First-principles data

We ran r²SCAN+SOC on LuCd3 (space group Cmcm) (r2SCAN structure, axes c < a < b) and found that its product ρλ of resistivity and mean free path (constant mean free path, along a) is 22.1 ×10⁻¹⁶ Ω m², its product ρλ of resistivity and mean free path (constant mean free path, along b) is 16.9 ×10⁻¹⁶ Ω m², its product ρλ of resistivity and mean free path (constant mean free path, along c) is 11.3 ×10⁻¹⁶ Ω m² and its product ρλ of resistivity and mean free path (constant mean free path, from the conductivity's mean over directions) is 15.6 ×10⁻¹⁶ Ω m².

We ran LAK on SrZnSb2 (space group Pnma, no. 62) (r2SCAN structure, axes b < c < a) (remark: without dispersion, so weakly bound layers or chains may lie too far apart; its Fermi surface is small, so slight doping could change this greatly) and found that its product ρλ of resistivity and mean free path (constant mean free path, along a) is 393 ×10⁻¹⁶ Ω m², its product ρλ of resistivity and mean free path (constant mean free path, along b) is 333 ×10⁻¹⁶ Ω m², its product ρλ of resistivity and mean free path (constant mean free path, along c) is 382 ×10⁻¹⁶ Ω m² and its product ρλ of resistivity and mean free path (constant mean free path, from the conductivity's mean over directions) is 367 ×10⁻¹⁶ Ω m².

When Zr3Al2 (space group P42/mnm, no. 136) (r2SCAN structure) is calculated with r²SCAN+SOC, the product ρλ of resistivity and mean free path (constant mean free path, along a) is 24.1 ×10⁻¹⁶ Ω m², the product ρλ of resistivity and mean free path (constant mean free path, along c) is 10.7 ×10⁻¹⁶ Ω m² and the product ρλ of resistivity and mean free path (constant mean free path, from the conductivity's mean over directions) is 17.0 ×10⁻¹⁶ Ω m².

We ran r2SCAN on D019 Al3Y (space group P63/mmc, no. 194) (remark: not checked against measurements) and found that its product ρλ of resistivity and mean free path (constant mean free path, along a) is 26.4 ×10⁻¹⁶ Ω m², its product ρλ of resistivity and mean free path (constant mean free path, along c) is 11.0 ×10⁻¹⁶ Ω m² and its product ρλ of resistivity and mean free path (constant mean free path, averaged over directions) is 18.0 ×10⁻¹⁶ Ω m².